Computed values

According to B2GP-PLYP-D3(BJ)//ωB97X-D3(BJ), F⁻ production by DEA to gas-phase IrO₂F with IrO₂ as the neutral fragment (remark: not checked against measurements) has a 0 K thermochemical threshold energy of 0.78 eV.
According to DLPNO-CCSD(T)/CBS//B3LYP-D4 plus ωB97M-V/SMD solvation, Si-Si bond oxidation by H₂O₂ in water (silicon cluster model Si(OH)₃-SiH₃) (stepwise oxidation mechanism, 2 additional explicit waters, etchant concentration 1 mol/L) (remark: this method missed its lab check; in ωB97M-V/SMD it lies below a neighboring minimum, so is no barrier from that side) has a first transition-state Gibbs energy referenced to infinitely separated reactants (silicon–oxygen bond formation and 2 hydrogen transfers, 25 °C) of 87.3 kJ/mol and a Gibbs free energy of the second transition state (H transfer) relative to the separated reactants at 25 °C of 84.7 kJ/mol.
At the r2SCAN level, decohesion between adjacent (001) planes in niobium trialuminide [I4/mmm] (D022 structure, cut between atomic planes 2.14 Å apart, with Al outermost on one side and Nb and Al on the other) shows a cleavage stress σ at an opening of 0.15 Å (unrelaxed) of 14.2 GPa, a cleavage stress σ at an opening of 0.3 Å (unrelaxed) of 23.1 GPa, a cleavage stress σ at an opening of 0.45 Å (unrelaxed) of 27.9 GPa, a cleavage stress σ at an opening of 0.6 Å (unrelaxed) of 29.8 GPa, a cleavage stress σ at an opening of 0.66 Å (unrelaxed) of 30.0 GPa and a cleavage stress σ at an opening of 0.8 Å (unrelaxed) of 29.3 GPa.
According to r2SCAN+rVV10, the reaction B-O + NH3 → B-NH2 + H-O of one molecule with one B-O bond in borophosphosilicate glass with three B and two P to 14 Si (modelled as Si28B6P4O75) (at one 1.37 Å bond picked as typical, with the attacked B bonded to 3 O, and the leaving O to 1 B and 1 Si at an angle of 138° to the bond, with the molecule beside it, before it reacts) (remark: the glass is a bond-switching model) has a net Bader charge of the boron atom under attack of 2.43 e, a QTAIM charge of the leaving O atom of -1.63 e, a Bader charge of the nitrogen from the molecule of -1.38 e and a QTAIM charge of the transferred H atom of 0.49 e.
According to r2SCAN, Mn segregated to the coincidence interface between Cu(111) and Al-terminated wurtzite AlN(0001) (areal solute density 1/0.72 nm⁻², commensurate 13:9 surface cells, θ = 13.9°, ε(AlN) = -2.2%, -2.2%) (remark: this method missed its lab check; an idealized interface, with no sites tried inside the AlN; the host has moments that may be an artifact; the conductor would break within itself first; includes a transfer of charge that parted faces wouldn't have) has a change in Griffith work of interfacial separation per solute atom (Rice-Wang, negative if embrittling), solute on the AlN fracture surface of 0.46 eV and a shift in the work of separation per unit interface area due to segregation, for cleavage leaving the solute on AlN of 0.10 J/m².
At the harmonic transition-state theory on optB88-vdW//rev-vdW-DF2 level, the reaction chain-C6* → CCCCC* + C* on Al/Sc-terminated Al3Sc(111) (chain-C6: a chain of bare carbon atoms) (remark: the same calculation in rev-vdW-DF2 missed its lab check on barriers; the surface itself rearranges) shows a log₁₀ of the forward rate constant kf (s⁻¹) at 200 °C of -0.6, a log₁₀ of the forward rate constant kf (s⁻¹) at 300 °C of 1.7 and a log₁₀ of the forward rate constant kf (s⁻¹) at 400 °C of 3.3.
At the r2SCAN (VASP) level, substitutional Al on the Ga sublattice at an anti-phase boundary on (110) in gallium monophosphide [F4̄3m] (after shear displacement parallel to the boundary plane, starting from the ideal structure, defect charge q = 0) shows a relaxation volume at a bulk-like site far from the fault plane of 0.3 Å3.
According to ωB97M-V//ωB97X-D3(BJ), the gas-phase ion-pair formation e⁻ + Ir(Me-amd)(C2H4)2 → Ir(C2H4)2⁺ + Me-amd⁻ + e⁻ (Me-amd: N,N'-dimethylacetamidinato) (remark: not checked against measurements; a ground state's spin is unsure) has a 0 K thermochemical threshold energy of 9.32 eV.
At the r2SCAN-D4/SMD//B3LYP-D4 level, the aqueous silicon nitride etch step in which water breaks the Si-N bond of the model cluster Si(OH)₃-NH₂ with the help of F⁻ (3 additional explicit H₂O, etchant at 1 mol L⁻¹, associative reaction path) (remark: this method missed its lab check; a lower path may exist; ωB97M-V's Si-N barriers are far below those from measured etch rates) shows a ΔG‡ at 25 °C (maximum rise in G from the reactants or any prior minimum) of 49.2 kJ/mol and a log10(k_Eyring/s⁻¹) per bond at 25 °C with 1 mol/L etchant of 4.2.
According to PBEsol + transition-state theory with r2SCAN vibrations, the Cu atom adsorbed on Al-terminated CuAl(111̄) (C2/m phase) (most stable displacive 1×1 reconstruction found, indexed in the β = 125° cell) (remark: the same calculation in r2SCAN missed its lab check on pure metals' adatoms; another, rearranged cut of this plane is lower; this form of the face wouldn't be stable in equilibrium) has a log10 of the defect diffusivity perpendicular to [11̄0] in cm²/s at 300 °C of -11.8, a base-10 logarithm of the surface mass-transport coefficient δD in cm³ s⁻¹ across [11̄0] at 100 °C, stoichiometric material of -31.0, a base-10 logarithm of the surface mass-transport coefficient δD in cm³ s⁻¹ across [11̄0] at 300 °C, stoichiometric material of -23.6 and a base-10 logarithm of the surface mass-transport coefficient δD in cm³ s⁻¹ across [11̄0] at 400 °C, stoichiometric material of -21.6.
At the r2SCAN level, an In atom (with a share of the trapped electrons; neighbours O at 2.05, 2.18 and 2.22 Å; nearest metal In at 2.95 Å; 3.88 Å from the defect) at interstitial H (charge -1; as a hydroxyl; nearest metals In at 2.6 Å, In at 2.6 Å, Zn at 2.7 Å, In at 2.7 Å and In at 2.9 Å) in indium zinc oxide (amorphous, 1 In per 1 Zn) (remark: such values missed their lab check, which had only other elements; a learned potential made the glass; it may ionize in a larger cell; metals trap two of the electrons, and in HSE06 such forms are almost never as stable as charge +1) shows a ¹¹⁵In quadrupole coupling C_Q (eQV_zz/h) of 242 MHz and an electric field gradient asymmetry parameter of 0.61.
At the r2SCAN+rVV10 on rev-vdW-DF2 geometries level, an ordered monolayer of the silanetriol C6H8O3Si (O-H* + R-Si(OH)3 → O-Si(OH)2R* + H2O, R = phenyl) on (0001) surface of β-Si₃N₄ with OH and NH coverages of 6.0 and 6.0 nm⁻² (4 molecules per square nanometre, with 2 in the computational cell) (remark: not checked against measurements; the silanes aren't cross-linked) shows a reaction energy per molecule relative to the uncoated surface and gas-phase molecules (negative = favorable) of -0.87 eV.
According to TASK, an In dangling-bond defect (two In–P back bonds, one In–O) in the interfacial region of Al₂O₃ on In-terminated InP(001) (in InP, 0.3 Å from the lower cation-terminated InP(001)/Al₂O₃ interface (no. 2)) (remark: one site in one model; a metastable level in HSE06; the same calculation in HSE06 failed its lab check on Si and SiC) has a defect transition level (0/-1) above EV of InP of 1.55 eV.
According to r2SCAN ΔSCF on r2SCAN+rVV10 geometries, an N atom (in C6H19N3Sb; bonded to 2 C and Sb) of reacted Sb(NMe2)3 (turned into C6H19N3Sb (with H from the slab, on O)) on α-cristobalite SiO2(101) with 4.9 single silanols per nm² (coverage 0.61 per nm²) (remark: not checked against measurements; other products may be lower) has an initial-state part of the N 1s shift (relative to N bonded to 2 C and Sb in gaseous Sb(NMe2)3) of 0.60 eV.
According to rev-vdW-DF2, the surface step CHC* ⟶ CH* + C* on the silicon-terminated (112) facet of tetragonal WSi₂ (remark: this method missed its lab check; a much lower path may exist) has an activation energy from the adsorbed reactant of 2.02 eV.
According to PBEsol + transition-state theory with r2SCAN vibrations, a ruthenium interstitial (Ruᵢ) in Al₃Ru₂ [I4/mmm] (remark: the same calculation in r2SCAN missed its lab check on diffusion in compounds; a lower path may exist; uses lower magnetic states in which it wasn't relaxed) has a lg D of the defect itself, ⊥ c, 300 °C, D in cm² s⁻¹ of -5.5.
At the HSE06 level, the vacancy-silicon pair (VIn–SiGa) in indium gallium zinc oxide [P2/m] (Ga and Zn ordered in rows, charge -1, spin 1/2, on the In site with 6 O at a mean 2.19 Å, about C1 symmetry, nucleus: Zn with 5 O at 1.96 to 2.18 Å, 2.02 Å from the atom with the most spin) (remark: the isotropic part lacks core polarization) shows an a_iso(⁶⁷Zn) of -19.9 MHz and an axial hyperfine parameter b(⁶⁷Zn) (where A∥ = a + 2b) of 2.01 MHz.
According to r2SCAN+rVV10, a full inhibitor layer of 1-hexene (bound by BuCHCH2 → C6H11* + ½ H2) on clean (111) surface of copper (surface cell area 1.48 nm², 2.7 molecules nm⁻²) (remark: the full layer is unfavourable at 200 °C and 100 Pa) has an electronic work function (eWF) of 3.57 eV.
At the ωB97M-V//ωB97X-D3(BJ) level, the formation of H⁺ and Si(O)H₂ by cleavage of the rearranged molecular ion SiH₃O⁺ in the gas phase (parent molecule: siloxy radical) (remark: not checked against measurements) shows a reaction energy for dissociation at 0 K of 8.60 eV.
At the CCSD(T)//ωB97X-D3(BJ) level, the gas-phase dissociation Zn(SiMe3) → Zn + SiMe3 (remark: not checked against measurements) shows a BDE(0 K) of 0.63 eV.
According to LAK + Landauer transport, Al_Ni at the asymmetric Σ75 (3 4̄ 0)/(2 1̄1 10) GB (θ = 52.2°) in CsCl-structured NiAl (lowest-energy configuration found, 3.25 antisites/nm²) (remark: the same calculation in r2SCAN missed its lab check on pure metals' clean boundaries; includes any change in the boundary's own structure; may not be converged) has a segregation-induced change in GB specific resistance of 0.045 fΩ m².
At the PBEsol (partly with r2SCAN force constants) + T-matrix and Boltzmann transport level, Br on O's site in alpha-Al2O3 [R-3c] (charge +1, no free-carrier scattering, 1e20 defects/cm³) (remark: the same calculation in r2SCAN missed its lab check on dopants that give free carriers) shows a mean phonon-defect scattering rate at 2 THz (mass perturbation only) of 0.55 ns⁻¹, a mean phonon-defect scattering rate at 3 THz (mass perturbation only) of 4.0 ns⁻¹, a mean phonon-defect scattering rate at 4 THz (mass perturbation only) of 27 ns⁻¹, a mean phonon-defect scattering rate at 6 THz (mass perturbation only) of 130 ns⁻¹, a mean phonon-defect scattering rate at 8 THz (mass perturbation only) of 63 ns⁻¹ and a mean phonon-defect scattering rate at 12 THz (mass perturbation only) of 30 ns⁻¹.
According to LAK on r2SCAN geometries, an In atom (neighbours O at 2.14, 2.15, 2.16, 2.18, 2.39 and 2.46 Å; H at 2.13 Å; nearest metal Zn at 2.99 Å; 2.13 Å from the defect) at interstitial H (charge 0; as H on metal; nearest metals Zn at 1.7 Å, Zn at 1.9 Å, In at 2.1 Å, In at 2.7 Å and Zn at 3.1 Å) in indium zinc oxide (amorphous, 1 In per 3 Zn) (remark: a learned potential made the glass; the structure isn't a minimum in HSE06; the isotropic part lacks core polarization; this form is never the stable one in HSE06) has an isotropic hyperfine parameter a for In-115 of -101 MHz, a smallest-magnitude eigenvalue of the In-115 hyperfine matrix of -80.0 MHz, a ¹¹⁵In hyperfine coupling tensor principal component (intermediate in magnitude) of -110 MHz and a strongest principal hyperfine coupling to the indium-115 nucleus of -112 MHz.
At the r2SCAN-D4/SMD//B3LYP-D4 level, the aqueous reaction H3PO4 + [B(OH)3(OSiH3)]⁻ → [P(O)(OH)2(OB(OH)3)]⁻ + SiH3(OH) (non-ionized species at 1 mol·L⁻¹ in pure water, solvent not modeled explicitly) (remark: checked against only a few measurements) shows a reaction Gibbs energy ΔrG at 25 °C of -44.1 kJ/mol.